DFT results

Compound & Symmetry & Case & Theory & Remark & Result \\
\hline
CdHg$_2$C$_3$N$_6$ & C2/m & - & r²SCAN & - & m$_e$* 0.65 mₑ \\
inverse Heusler Fe$_2$CoGe & - & - & HSE & - & N(E) within ~0.4 eV of E$_F$ 0.534 states/eV per atom; spin polarization around the Fermi energy -50.41 %; largest local magnetic moment (spin contribution) 3.026 μ_B \\
Nb$_8$N & P4$_2$/mnm & - & AM05 & - & N(E) within ~0.4 eV of E$_F$ 0.900 states/eV per atom \\
SnPt$_3$S$_3$Se$_5$ & Pm & neutral vacant platinum site (next to 1 S and 5 Se), 24-atom supercell & rVV10 & - & N(E) within ~0.4 eV of E$_F$ 0.352 states/eV per atom \\
Ti$_6$CuTe$_2$(10$\bar{1}$0) surface & P$\bar{6}$2m & film 18.3 angstroms in thickness & HSE & doubtful: it includes the strain energy of another functional's geometry & γ$_{surf}$ 1.53 J m-2 \\
In2Se & P63/mmc & (0001) surface, 16.9 Å film & HSEsol+SOC & - & N(E) within ~0.2 eV of E$_F$ 0.250 states/eV per atom \\
CeOsSi$_3$(100) surface & I4mm & film 8.3 angstroms in thickness & mBEEF & - & calculated band gap 0.00 eV \\
RuAsSe & P2$_1$/c & - & HISS & - & calculated lowest direct bandgap 1.826 eV \\
MgHg$_3$Zn$_2$S$_6$ & Cm & - & mBEEF & - & calculated max. energy gap near E$_F$ 1.273 eV; calculated gap between the highest occupied and lowest unoccupied levels 1.273 eV \\
Rb2MnSe2 & Ibam & neutral Rb interstitial, 30-atom cell & GGA-PBEsol & not the ground state & total spin magnetic moment of the cell 29 μ_B; largest local magnetic moment (spin contribution) 4.168 μ_B \\
Cu$_2$P & - & (111)-oriented slab, thickness t ≈ 12 Å & r²SCAN & - & WF 4.71 eV \\
Rh$_3$Cu$_7$(110) surface & C2/m & film 14.1 angstroms in thickness & r2SCAN+SOC & - & N(E) within ~0.2 eV of E$_F$ 0.938 states/eV per atom \\